Calculated properties

4H-SiC, Si monovacancy neighboring vanadium replacing Si, 4H polytype, charge -2, spin 1/2, on the hexagonal site of Si and the quasi-cubic site of Si, about C1 symmetry, nucleus: C with 3 Si at 1.82 to 1.83 Å, with the most spin
functional: r2SCAN on HSE06 geometries
remark: the ground state is unsure
∫(ρ↑ − ρ↓) dV over the atom's Voronoi cell: 0.598 electrons

GaN(10-10) terminated by one NH2 per top Ga and one H per top N, loaded with 2.0 HF/nm², periodic surface cell, 0.99 nm² in area
functional: r2SCAN+rVV10
Q_Bader (mean, before modification) of surface Ga that ends up bonded to 1 added F: 1.69 e
⟨q_Bader⟩ after modification, surface Ga coordinated by 1 added F: 1.78 e
mean Ga–N back-bond length before modification, for back bonds that stay intact, surface Ga bonded to 1 of the added F: 1.954 Å
dbb(Ga–N), mean over intact back bonds, after modification, surface Ga bonded to 1 added F: 1.926 Å

H scission step AlH3(N(CH3)3)* → AlH2(N(CH3)3)* + H* on the Al termination of NiAl(100)
functional: rev-vdW-DF2
remark: this method puts whole depositions too far uphill
energy of reaction with all species adsorbed separately: 0.07 eV

elementary step SiCl4* → SiCl3* + Cl* on the Ni/Si-terminated NiSi(111) surface precovered by 0.6 iPr-dad nm⁻², 1.54 nm² cell, iPr-dad: 1,4-diisopropyl-1,4-diazabutadiene
functional: harmonic transition-state theory on r2SCAN+rVV10//rev-vdW-DF2
remark: the same calculation in rev-vdW-DF2 missed its lab check on clean surfaces' barriers; the saddle is mainly another motion than the bond's breaking; may be too fast, as any rise to the separated fragments isn't counted
base-10 logarithm of the forward reaction rate constant in s⁻¹ at 200 °C: 7.7
base-10 logarithm of the forward reaction rate constant in s⁻¹ at 300 °C: 8.5
base-10 logarithm of the forward reaction rate constant in s⁻¹ at 400 °C: 9.1
decadic logarithm of the reactive sticking coefficient at 300 °C in the absence of blocking by the layer: -3.0

the gas-phase dissociative ionization e⁻ + Mg(OH)(acac) → Mg(OH) + acac⁺ (rearranged) + 2 e⁻, acac: acetylacetonato
functional: r2SCAN-D4//ωB97X-D3(BJ)
remark: not checked against measurements
thermochemical reaction threshold ΔE(0 K): 13.46 eV

amorphous GaZnO_x (Ga/Zn = 1/1), O atom (bonded to 2 Ga and 2 Zn at 1.90 to 2.00 Å), undefected host, quenched structure no. 4
functional: r2SCAN
remark: such values missed their lab check; a learned potential made the glass
nuclear quadrupole coupling constant C_Q of ¹⁷O: 1.63 MHz
quadrupolar asymmetry parameter ηQ: 0.57

θ-Al2O3, H interstitial defect (H(i)), total magnetization (μB): 1 for q = 0, 0 for q = -1
functional: r2SCAN
remark: one charge is never the lowest (negative U); such barriers missed their lab check, and real ones can be far lower
Eb (Marcus), electron capture, q = 0: 0.06 eV
Marcus barrier for hole capture in charge state -1: 0.00 eV

surface-hydroxylated m-ZrO2(-111) (4.5 OH_br/nm²), Zr atom (in C4H11N2Zr; bonded to 2 N and C, and to 2 O of the surface) of the adsorbed product of the step O-Zr(NMe2)3* → O-Zr(NMe2)(NMeCH2)* + HNMe2 (earlier: Zr(NMe2)4 binds at O-H and loses NMe2 as HNMe2), surface coverage 0.75 nm⁻²
functional: PBEsol ΔSCF on r2SCAN+rVV10 geometries
remark: its lab check passed, but had no case like this; the product may have lower forms; less sure for a transition metal in a compound
Zr 3d5/2 BE shift from the substrate signal: -1.01 eV

monoclinic HfO2, Sc–Al defect pair (Sc(Hf)–Al(Hf)), charge -1, spin 1/2, about C1 symmetry, nucleus: O with 3 Hf at 2.10 to 2.14 Å and 1 O at 2.16 Å, 2.16 Å from the atom with the most spin
functional: r2SCAN on HSE06 geometries
remark: this charge is never the stable one
¹⁷O quadrupole coupling constant: -4.66 MHz
∫(ρ↑ − ρ↓) dV over the atom's Voronoi cell: 0.362 electrons

InGaZnO4 in the amorphous phase, O atom (bonded to 3 In and 1 Zn; 2.33 Å from the defect) at an O vacancy holding one H (charge -1; as H on metal; the missing O was bonded to 3 In; nearest metals In at 1.7 Å, In at 1.8 Å, In at 2.2 Å, Zn at 3.1 Å and In at 3.2 Å)
functional: r2SCAN
remark: not checked against measurements; a learned potential made the glass; it may ionize in a larger cell; metals trap two of the electrons, and in HSE06 such forms are almost never as stable as charge +1; without the cell's charged background, about 0.2 eV higher per unit of positive charge; with the core hole its sign may differ
O 1s binding energy shift in the initial-state approximation, relative to the O mean in the pristine film: -0.04 eV
initial-state ΔBE(O 1s) vs. the same atom without the defect: -0.15 eV

an N dangling bond (backed by three Ga) near the interface of Al2SiO5 on GaN(0001), 1.1 Å into the GaN from interface 2, the N face, (000-1), of GaN against Al2SiO5, total charge 0, reaction: N• + H2 → N-H + H
functional: r2SCAN+rVV10
remark: one path at one site in one model; not checked against measurements
reaction energy for infinitely separated reactants and products: -0.17 eV

α-quartz SiO2(10-10) with 7.6 vicinal silanols per nm², etch step (*O)3Si(OH) + HF(g) + NH3(g) → (*O)3SiF + H2O(g) + NH3(g) (HF replacing OH, with NH3 as the proton's relay), 1.31 nm² cell
functional: r2SCAN+rVV10
slab valence band maximum (VBM) including surface states, relative to vacuum, before reaction: -8.50 eV
pre-reaction lowest unoccupied energy level of the slab with respect to vacuum: -2.06 eV
highest occupied orbital energy ε_HOMO of the slab relative to E_vac (post-step, any volatile product removed): -8.36 eV
lowest unoccupied energy level of the slab relative to vacuum after the reaction step and removal of any gaseous product: -2.06 eV

near-interface V_As–N defect at Al2O3 on the cation-terminated In0.5Ga0.5As(001) surface, 2.0 Å into the In0.5Ga0.5As from interface 1, its upper cation-terminated (001) face against Al2O3
functional: HSE06
remark: one site in one model; shallow levels aren't counted
lowest-energy charge state over the entire In0.5Ga0.5As bandgap: 0.00 e

stibnite Sb2S3 [Pnma], interstitial Ta
functional: G0W0 from r2SCAN + r2SCAN+rVV10 relaxation energies
remark: a lower state may be missing; spin-orbit coupling matters here, and is left out; less sure for a partly filled d or f shell; an unsure finite-size correction; not converged with the cell's size; not checked against measurements
charge-state transition level (+5/+3) referenced to the VBM: 1.03 eV

bare C54-phase TiSi2(001), Cl atom (bonded to W, and to Ti of the surface; one of 4 alike) of intact adsorbed WCl5, surface coverage 0.64 nm⁻²
functional: PBEsol ΔSCF on r2SCAN+rVV10 geometries
remark: its lab check passed, but had no case like this; the thin slab distorts; the surface is metastable, as it has a lower form; at best metastable, as a reacted form is lower
Cl 2p3/2 binding energy (referenced to the Fermi level, calibrated to one measured line): 198.78 eV

Al [Fm-3m], randomly placed Ti atoms on Al sites, 2.9 per 100 lattice sites, atoms at rest, averaged over directions
functional: LDA + Kubo-Greenwood on PBEsol geometries
ρ_res: 14.1 μΩ cm
residual resistivity per unit defect concentration: 4.9 μΩ cm per % of sites

Ir(CH2CHCH2)3* → Ir(CH2CHCH2)2(CH2CHCH)* + H* on Ir(111)
functional: harmonic transition-state theory on rev-vdW-DF2
remark: this method missed its lab check on barriers
base-10 logarithm of the forward reaction rate constant in s⁻¹ at 200 °C: 10.6
base-10 logarithm of the forward reaction rate constant in s⁻¹ at 300 °C: 10.9
base-10 logarithm of the forward reaction rate constant in s⁻¹ at 400 °C: 11.1
base-10 logarithm of the per-site reverse rate constant in s⁻¹ at 300 °C and unit coverages: -12.5

β-Si3N4(0001) surface terminated with 6.0 NH2 and 6.0 NH per nm², band of the symmetric N-H stretch of weakly hydrogen-bonded NH2 bonded to Hf and Si (the lower in wavenumber of 2 such; one mode per cell) at the reacting site after the step N-HfCl2(NH2)* + NH3 → N-HfCl(NH2)2* + HCl (earlier: HfCl4 binds at N-H and loses Cl as HCl, then NH3 replaces the grafted group's Cl with NH2, releasing HCl), computational cell 1.5 nm² in area
functional: r2SCAN+rVV10
remark: such values missed their lab check in r2SCAN+rVV10; the product may have lower forms
harmonic normal-mode frequency: 3388 1/cm
harmonic wavenumber ν̃ of the deuterated analogue (D instead of H): 2457 1/cm

reaction AlH2(Me-amd)* → AlH(Me-amd)* + H* on Al/Cu-terminated η2-CuAl(001) (axes b < c < a), Me-amd: N,N'-dimethylacetamidinate
functional: RPBE//rev-vdW-DF2
remark: the barrier may be too low, as DFT didn't follow the whole path
barrier height from the adsorbed reactant to the transition state: 0.55 eV
transition-state energy referenced to the vapour-phase reactant: -0.22 eV

gas-phase protolysis Al(N(CH3)2)3 + PH3 → Al(N(CH3)2)2(PH2) + HN(CH3)2
functional: transition-state theory with Eckart tunneling on ωB97M-V//ωB97X-D3(BJ)
remark: this method missed its lab check on rates
log10 of the reaction efficiency k/k_coll at 100 °C in the high-pressure limit: -13.0
log10 of the reaction efficiency k/k_coll at 200 °C in the high-pressure limit: -11.1
log10 of the reaction efficiency k/k_coll at 300 °C in the high-pressure limit: -9.8
log10 of the reaction efficiency k/k_coll at 400 °C in the high-pressure limit: -8.9

short-circuited Mo(110)/Hf0.5Zr0.5O2(001)/Mo(110) capacitor with a polar Pca2_1 film, 8 cation planes thick, ordered alloy, bcc Mo strained to fit the film, abrupt single-domain model, polarization counted from cubic fluorite, with Ti in place of all the outermost cations at its top interface, at the bottom electrode
functional: LDA on r2SCAN+rVV10 geometries
remark: the same calculation in r2SCAN+rVV10 missed its lab check; includes any change in the interface's bonding
ΔΦB for electrons (P away from electrode − P toward electrode): 0.03 eV

the reactant complex of the gas-phase ligand exchange PtF6 + SiH2Cl2 → PtClF5 + SiH2ClF, triplet
functional: ωB97M-V//ωB97X-D3(BJ)
remark: not checked against measurements; strong spin-orbit coupling is left out
enthalpy change from the free reactants at 298 K: -119.9 kJ mol⁻¹

amorphous mixed oxide of indium, gallium and zinc in the atomic proportions 3:1:2, In atom (bonded to 6 O; 3.78 Å from the defect) at two interstitial H from a split H2 (charge 0; as one H on metal and a hydroxyl; the metals nearest to either H are Zn at 1.6 Å, Zn at 1.9 Å, Ga at 2.3 Å, Zn at 2.5 Å and In at 2.7 Å)
functional: HSE06 on r2SCAN geometries
remark: such values missed their lab check, which had only other elements; a learned potential made the glass; includes a lasting rearrangement of the glass
¹¹⁵In NQCC (C_Q): -133 MHz

bare Cu(111), Si atom (in BrH2Si; bonded to 2 H and Br, and to 3 Cu of the surface) of reacted SiH2Br2 (split into BrH2Si (on Cu) and Br (on Cu)), coverage 1.14 per nm²
functional: r2SCAN ΔSCF on r2SCAN+rVV10 geometries
remark: its lab check passed, but had no case like this; other products may be lower
Si 2p3/2 binding energy (referenced to the Fermi level, calibrated to one measured line): 100.25 eV

amorphous mixed oxide of indium, gallium and zinc in the atomic proportions 2:3:1, O atom (bonded to 2 In, 1 Ga and 1 Zn; 3.13 Å from the defect) at interstitial H (charge +1; as a hydroxyl; nearest metals Ga at 2.4 Å, Ga at 2.5 Å, Ga at 3.2 Å, Ga at 3.2 Å and In at 3.5 Å)
functional: r2SCAN
remark: not checked against measurements; a learned potential made the glass; includes a lasting rearrangement of the glass; without the cell's charged background, about 0.2 eV higher per unit of positive charge; with the core hole its sign may differ
O 1s binding energy shift in the initial-state approximation, relative to the O mean in the pristine film: 0.05 eV
initial-state ΔBE(O 1s) vs. the same atom without the defect: 0.14 eV

H loss from CoH(PF3)4* to give Co(PF3)4* and H* on the Si-terminated (111) facet of CoSi2 already carrying 4.7 I adatoms per nm², slab area 1.49 × 10⁻¹⁴ cm² per cell
functional: RPBE//rev-vdW-DF2
transition-state energy referenced to the vapour-phase reactant: 2.13 eV
ΔETS relative to the clean surface (gas-phase reference for both): 0.53 eV

TaC [Fm-3m], interstitial In diffusion
functional: r2SCAN
Q_Bader(In), lowest-energy state: -0.26 e
magnetic moment of the indium atom in the minimum-energy configuration: 0 μ_B
relaxation volume in the lowest-energy state: 28.1 Å³
shortest In-C distance in the lowest-energy state: 2.08 Å
shortest In-Ta distance in the lowest-energy state: 2.53 Å

sigma-9 (114)[1-10] symmetric tilt grain boundary in bcc Mo containing Cr, one impurity atom per 0.84 nm²
functional: RPBE
remark: only its sign in r2SCAN was checked against measurements
Δ(2γ_int) per solute atom in the Rice-Wang model, solute at its most stable site on either fracture surface (negative = embrittling): 0.40 eV

Y2O3 (bixbyite), (111) surface, no adsorbates, reaction Y* + 3 HCl(g) + N2H4(g) → Y vacancy holding 3 H + YCl3(N2H4)(g) at a top Y atom (originally bonded to 5 O), periodic surface cell, 1.94 nm² in area
functional: RPBE//r2SCAN+rVV10
remark: not checked against measurements
overall reaction energy, normalised to the number of atoms removed: -1.86 eV

Ru [Fm-3m], isotropic in-plane tensile strain, (111) orientation, out-of-plane lattice spacing optimized
functional: PBEsol
true stress averaged over the two in-plane directions at ε_biax = 0.8%: 5.95 GPa
true stress averaged over the two in-plane directions at ε_biax = 2%: 13.9 GPa

V_Mo in the near-interface region of amorphous SiO2 on a MoS2 monolayer, z = 3.1 Å into the ML MoS2 from interface 1, site with 6 S nearest neighbours
functional: TASK
remark: one site in one model; shallow levels aren't counted; includes a wider rearrangement of the stack; the carrier is trapped on other atoms nearby; a broken-symmetry spin state
stable charge state with the Fermi level at the VBM of monolayer MoS2: 0.00 e
most stable charge state for EF at the CBM of single-layer MoS2: -2 e

zinc blende InP, Al interstitial defect (Al(i)), q = +2, S = 1/2, n_def = 1 × 10²⁰ cm⁻³, no scattering by free electrons or holes
functional: HSE06 (partly with r2SCAN force constants) + T-matrix and Boltzmann transport
remark: the same calculation in r2SCAN missed its lab check on dopants that give free carriers; the defect's scattering is probably a little low; leaves out scattering by the defect's spin or reorientation
mean defect scattering rate of 0.5 THz phonons: 0.012 ns⁻¹
mean defect scattering rate of 1 THz phonons: 0.52 ns⁻¹
mean defect scattering rate of 1.5 THz phonons: 14 ns⁻¹
mean defect scattering rate of 2 THz phonons: 67 ns⁻¹
mean defect scattering rate of 3 THz phonons: 73 ns⁻¹